First-principles data

adsorbate-free CoSi$_{2}$(111) cut to expose an intact Si-Co-Si sandwich layer, surface Si atom (bonded to 3 Co and 2 Si, and to Al of the adsorbate; level with the adsorbate-free surface's top heavy atom; one of 3 alike) beside reacted AlEt3 (split into C2H5Al (on Co and Si) and 2 × C2H5 (on Si)), surface coverage 0.91 nm⁻² by RPBE ΔSCF on r2SCAN+rVV10 geometries (remark: its lab check passed, but had no case like this; other products may be lower) → BE(Si 2p3/2) relative to the Fermi edge with single-line experimental calibration 98.82 eV, XPS chemical shift of Si 2p3/2 from the substrate component -0.68 eV
Si$_{0.5}$Ge$_{0.5}$(100) with all dimers as OH–Si–Ge–H, alternating in orientation along the row, surface Si atom (bonded to O and 2 Ge, and to O of the adsorbate; 1.1 Å below the adsorbate-free surface's top heavy atom) beside reacted MoO2Cl2 (split into Cl2MoO (on Ge and H) and O (on Ge and Si)), surface coverage 0.82 nm⁻² by PBEsol ΔSCF on r2SCAN+rVV10 geometries (remark: its lab check passed, but had no case like this; one random arrangement of the alloy; other products may be lower) → Si 2p3/2 core-electron binding energy (CEBE) from the adsorbate-free substrate's vacuum level on a scale anchored to one measured line 105.17 eV, XPS chemical shift of Si 2p3/2 from the substrate component 1.40 eV
fluorine-terminated (101) surface of α-cristobalite SiO$_{2}$ with 4.9 F atoms/nm², surface Si atom (bonded to F and 3 O, and to N of the adsorbate; 1.2 Å below the adsorbate-free surface's top heavy atom) beside intact adsorbed HNMe2, surface coverage 0.61 nm⁻² by PBEsol ΔSCF on r2SCAN+rVV10 geometries (remark: its lab check passed, but had no case like this) → Si 2p3/2 core-electron binding energy (CEBE) from the adsorbate-free substrate's vacuum level on a scale anchored to one measured line 109.38 eV, XPS chemical shift of Si 2p3/2 from the substrate component -0.13 eV
hydroxylated monoclinic HfO2(001), with 7.6 bridging OH per nm², Si atom (in C3H9Si; bonded to 3 C, and to O of the surface) of reacted SiMe3Cl (split into C3H9Si (on O) and Cl (on Hf)), coverage 0.95 per nm² by PBEsol ΔSCF on r2SCAN+rVV10 geometries (remark: its lab check passed, but had no case like this; other products may be lower) → Si 2p3/2 core-electron binding energy (CEBE) from the adsorbate-free substrate's vacuum level on a scale anchored to one measured line 105.82 eV
clean (010) face of orthorhombic NiSi (Pnma, shortest axis b), surface Si atom (bonded to 4 Ni and Si, and to B of the adsorbate; 0.1 Å above the adsorbate-free surface's top heavy atom) beside reacted BF3 (split into BF2 (on Si) and F (on Si)), surface coverage 0.89 nm⁻² by RPBE ΔSCF on r2SCAN+rVV10 geometries (remark: its lab check passed, but had no case like this; the thin slab distorts; the surface is metastable, as it has a lower form; other products may be lower) → BE(Si 2p3/2) relative to the Fermi edge with single-line experimental calibration 99.06 eV, XPS chemical shift of Si 2p3/2 from the substrate component -0.62 eV
clean Ru(0001), Si atom (bonded to O and 3 C) of intact adsorbed SiMe3(OH), surface coverage 0.99 nm⁻² by PBEsol ΔSCF on r2SCAN+rVV10 geometries (remark: its lab check passed, but had no case like this; the hole is probably overscreened in this small cell) → BE(Si 2p3/2) relative to the Fermi edge with single-line experimental calibration 101.06 eV
amorphous Si3N4 with 4.3 NH2 and 4.3 NH per nm², surface Si atom (bonded to 3 N, and to N of the adsorbate; 1.4 Å below the adsorbate-free surface's top heavy atom) beside intact adsorbed Sn(NMe2)4, coverage 0.86 per nm² by r2SCAN ΔSCF on r2SCAN+rVV10 geometries (remark: its lab check passed, but had no case like this; one small patch, and a learned potential made the glass; the surface is metastable, as it has a lower form; partly dissociated, with a bond stretched by over 18%; a bond of the surface opens) → Si 2p3/2 core-electron binding energy (CEBE) from the adsorbate-free substrate's vacuum level on a scale anchored to one measured line 106.11 eV, XPS chemical shift of Si 2p3/2 from the substrate component 0.88 eV, Si 2p3/2 XPS shift due to initial-state effects, measured from the substrate's own peak 0.84 eV, Si 2p3/2 XPS shift due to final-state effects, measured from the substrate's own peak 0.04 eV
hydroxylated α-Al2O3(0001), with 15.3 bridging OH per nm², Si atom (bonded to 3 Cl and Si) of intact adsorbed Si2Cl6, coverage 0.73 per nm² by HSE06 ΔSCF on r2SCAN+rVV10 geometries (remark: its lab check passed, but had no case like this; partly dissociated, with a bond stretched by over 18%; a bond of the surface opens) → Si 2p3/2 core-electron binding energy (CEBE) from the adsorbate-free substrate's vacuum level on a scale anchored to one measured line 106.53 eV
2×1-reconstructed Si(100) slab with both atoms of every dimer singly F-terminated, surface Si atom (bonded to 3 Si, and to Cl of the adsorbate; 1.5 Å below the adsorbate-free surface's top heavy atom) beside reacted SiHCl3 (split into Cl2FHSi (with F from the slab, with no bond to the surface) and Cl (on Si)), surface coverage 0.85 nm⁻² by HSE06 ΔSCF on r2SCAN+rVV10 geometries (remark: its lab check passed, but had no case like this; other products may be lower) → Si 2p3/2 core-electron binding energy (CEBE) from the adsorbate-free substrate's vacuum level on a scale anchored to one measured line 106.55 eV, XPS chemical shift of Si 2p3/2 from the substrate component 0.83 eV
4H-SiC(0001):OH (all top Si atoms singly terminated), Si atom (in C3H9Si; bonded to 3 C, and to O of the surface) of the adsorbed product of the step O-H* + SiMe3(NMe2) → O-SiMe3* + HNMe2, surface coverage 1.02 nm⁻² by HSE06 ΔSCF on r2SCAN+rVV10 geometries (remark: its lab check passed, but had no case like this; an idealized termination; the product may have lower forms) → Si 2p3/2 core-electron binding energy (CEBE) from the adsorbate-free substrate's vacuum level on a scale anchored to one measured line 105.79 eV, XPS chemical shift of Si 2p3/2 from the substrate component 0.32 eV
Ir(111) with a quarter monolayer of O adsorbed at fcc hollows in a (2×2) pattern, Si atom (bonded to 3 C and Cl) of intact adsorbed SiMe3Cl, surface coverage 0.98 nm⁻² by RPBE ΔSCF on r2SCAN+rVV10 geometries (remark: its lab check passed, but had no case like this; at best metastable, as a reacted form is lower) → BE(Si 2p3/2) relative to the Fermi edge with single-line experimental calibration 100.90 eV
a-InGaZnO$_{4}$ (6.9 OH/nm²), Si atom (in C6H15O3Si; bonded to 3 O, and to O of the surface) of the adsorbed product of the step O-H* + Si(OEt)4 → O-Si(OEt)3* + EtOH, surface coverage 0.86 nm⁻² by PBEsol ΔSCF on r2SCAN+rVV10 geometries (remark: its lab check passed, but had no case like this; one small patch, and a learned potential made the glass; the surface is metastable, as it has a lower form; the product may have lower forms) → Si 2p3/2 core-electron binding energy (CEBE) from the adsorbate-free substrate's vacuum level on a scale anchored to one measured line 106.63 eV